Computed values

With r²SCAN with HSE06 band edges, we obtain for phosphorus replacing fluorine (P$_\text{F}$) in alpha-calcium fluoride (remark: the carriers may be the host's own; a charge may not be stable) a highest stable charge state of 6 e.
Calculations on gaseous WCl4(SMe2) (name: tetrachloro(dimethyl sulfide)tungsten) with ωB97M-V//ωB97X-D3(BJ) (remark: not checked against measurements) yield an ionization energy (adiabatic) of 7.66 eV.
With r²SCAN+rVV10, we obtain for a shorted capacitor of polar (Pca21) ZrO2 (001) between Mo(110) electrodes (8 cation planes thick, bcc Mo strained to fit the film, abrupt single-domain model, polarization counted from cubic fluorite) (remark: not checked against measurements) a film-center-to-bulk ratio of out-of-plane polarization of 98 %.
Calculations on an O atom (bonded to 3 In and 1 Zn; to 2 In and 1 Zn without the defect; 2.63 Å from the defect) at interstitial H (charge -1; as H on metal; nearest metals Zn at 1.6 Å, Zn at 1.8 Å, In at 2.6 Å, In at 2.8 Å and Zn at 3.2 Å) in amorphous ternary oxide containing indium and zinc in a mole ratio of 1 to 1 with r2SCAN meta-GGA (remark: not checked against measurements; a learned potential made the glass; usually not the lowest form at this charge; includes a lasting rearrangement of the glass; without the cell's charged background, about 0.2 eV higher per unit of positive charge; with the core hole its sign may differ) yield a ΔE$_B$(O 1s, initial state) with respect to the pristine-film O average of 0.06 eV and an initial-state contribution to the O 1s binding energy shift, referenced to the same atom with no defect present of 0.10 eV.
Calculations on silicon replacing germanium adjacent to a hydrogen interstitial (Si$_\text{Ge}$–H$_\text{i}$) in rutile germanium dioxide (q = +1) with r2SCAN meta-GGA yield a Bader charge of one O atom 1.1 Å from the defect center of -1.35 e, an average partial charge from Bader analysis of 2 oxygen atoms 1.7 Å away from the defect center of -1.41 e, an average partial charge from Bader analysis of 2 oxygen atoms 2.3 Å away from the defect center of -1.41 e, a Bader charge of one O atom 2.5 Å from the defect center of -1.30 e, a Bader charge of one O atom 2.7 Å from the defect center of -1.43 e and an average partial charge from Bader analysis of 2 germanium atoms 2.9 Å away from the defect center of 2.57 e.
Calculations on C (carbon) (space group Fd-3m) (pure shear stress on the (110) plane in the [1-10] direction) with r2SCAN meta-GGA yield an initial shear modulus of 498 GPa.
With r²SCAN + transition-state theory with a kT/h prefactor, we obtain for a Si dangling bond (backed by three Si, a centre of the Pb family) near the interface of Si$_2$N$_2$O/Si(001) (0.8 Å into the Si from interface 1, total charge +1, reaction: Si-H + H on an anion → bare Si + H2) (remark: one path at one site in one model; the same calculation in HSE06 missed its lab check) a log10 of the ZPE-corrected forward rate constant in s⁻¹ at 125 °C of 9.0, a log10 of the ZPE-corrected forward rate constant in s⁻¹ at 400 °C of 10.8, a base-10 logarithm of the reverse rate constant (s⁻¹) including zero-point energy at 125 °C of 8.4 and a base-10 logarithm of the reverse rate constant (s⁻¹) including zero-point energy at 400 °C of 10.5.
Calculations on tetrakis(dimethylamido)hafnium adsorbed on a full inhibitor layer of iodoethane (bound by EtI → C2H5* + I*; 1.7 per nm²), less one molecule per cell, on a-HfO$_2$ (6.7 OH/nm²) (1.19 nm² slab cell, gas phase at 10 Pa) with transition-state theory on rev-vdW-DF2//r²SCAN+rVV10 (remark: not checked against measurements; one patch of a glass that a learned potential made; with estimated vibrations) yield a lg θ$_{eq}$ for molecular adsorption at 250 °C, with no reactions considered of -8.4.
With ωB97M-V with measured sublimation enthalpies, we obtain for the reaction Ir(CH2CHCHCH2)Cp(g) + 121/12 O2(g) → Ir(s) + 9 CO2(g) + 10/3 H2(g) + 13/6 H2O(g) (remark: this method missed its lab check) an enthalpy of reaction at 298 K of -43.85 eV.
Calculations on the etch step (*O)3SiH + H2O(g) → (*O)3Si(OH) + H2(g) (H2O replacing H) on α-cristobalite SiO2(101) with 4.9 Si-H per nm² (1.63 nm² cell) with HSE06-D3(BJ)//r²SCAN+rVV10 yield a calculated thin-slab bandgap (before the etch step, surface states included) of 8.43 eV, a position of the slab's highest filled level prior to reaction, with the vacuum level set to zero of -8.94 eV, a slab conduction band minimum (CBM) including surface states, relative to vacuum, before reaction of -0.51 eV, a calculated transition-state bandgap of the thin slab with surface states of 7.35 eV, a calculated E$_{LUMO}$ − E$_{HOMO}$ of the reacted thin slab (surface states counted, any gas product removed) of 8.19 eV and a vacuum-aligned highest occupied level of the product slab, free of gaseous products of -8.90 eV.
With PBE0-D3(BJ)//ωB97X-D3(BJ), we obtain for the gas-phase electron-impact dissociative ionization ReOF$_4$ + e⁻ → F⁺ + ReOF$_3$ + 2e⁻ (remark: not checked against measurements) a 0 K thermochemical limit for the reaction of 22.07 eV.
Calculations on the gas-phase ion-pair formation e⁻ + SiCl3(dmp) → SiCl2(dmp)⁺ + Cl⁻ + e⁻ (dmp: 3-dimethylaminopropyl) with PBE0-D3(BJ)//ωB97X-D3(BJ) (remark: not checked against measurements) yield a 0 K thermochemical limit for the reaction of 5.50 eV.
Calculations on Pca21-phase Hf$_{0.5}$Zr$_{0.5}$O$_2$ doped with 6.25% Gd and 6.25% Sc (cation-site basis) and containing 3.12% compensating O vacancies (O-site basis) (zero stress, single Hf$_{14}$Zr$_{14}$Gd$_2$Sc$_2$O$_{62}$ SQS, single domain, axis 1 ∥ long axis, axis 3 ∥ P (fluorite reference)) with DFT-LDA (remark: not checked against measurements; the polar phase is strongly distorted) yield an e31 of 1.89 C/m², an e32 of -0.02 C/m², an e15 of 0.40 C/m² and an e24 of 1.13 C/m².
With ωB97M-V//ωB97X-D3(BJ), we obtain for the gas-phase ion-pair formation e⁻ + HfF4(SMe2) → HfF3(SMe2)⁺ + F⁻ + e⁻ (remark: not checked against measurements) a 0 K thermochemical limit for the reaction of 9.34 eV.
Calculations on gaseous InHMe2 (name: hydridodimethylindium) with r²SCAN-D4//ωB97X-D3(BJ) (remark: not checked against measurements) yield a vertical ionisation energy (VIE) of 9.01 eV, an ionization energy (adiabatic) of 8.12 eV, an adiabatic electron affinity (EA_a) of 0.42 eV and a negative-ion vertical detachment energy of 1.06 eV.
Calculations on wurtzite ZnO with Mg on 50% of the cation sites ((0001) film at +2% biaxial strain, one quasi-random Zn24Mg24O48 cell, lowest unconstrained path found for polarization reversal in 48 formula units) with r2SCAN meta-GGA (remark: not checked against measurements) yield a barrier height for polarization switching of 47.6 meV per formula unit.